DFT results

Within r2SCAN, the S_{O}–Hᵢ pair in alpha-quartz silicon dioxide (net spin 0 μB at charge +1 and 1 μB at charge 0, in a metastable form at charge 0) (remark: one charge is never the lowest (negative U); one vibration describes it poorly; from an extrapolated curve; such barriers missed their lab check, and real ones can be far lower) is found to have a classical electron-capture energy barrier from the crossing of the configuration-coordinate curves, initial charge +1 of 0.04 eV, a Marcus-theory energy barrier to electron capture, initial charge +1 of 0.15 eV and a Marcus activation energy for hole capture by the defect in charge state 0 of 0.25 eV. Within r2SCAN ΔSCF on r2SCAN+rVV10 geometries, an F atom (in C5HF6O2; bonded to C; F-C 1.35 Å; one of 3 alike) of reacted hexafluoroacetylacetone (enol) (split into C5HF6O2 (on Hf and O) and H (on O)) on clean m-HfO₂(001) (coverage 0.95 per nm²) (remark: not checked against measurements; the surface is metastable, as it has a lower form; other products may be lower) is found to have a F 1s binding energy shift with respect to F bonded to C in Hhfac vapor, average of 3 like atoms of -1.90 eV, an initial-state part of the F 1s shift (relative to F bonded to C in gaseous Hhfac, a mean over 3 such atoms) of -1.02 eV and a final-state (screening) part of the F 1s shift (relative to F bonded to C in gaseous Hhfac, a mean over 3 such atoms) of -0.88 eV.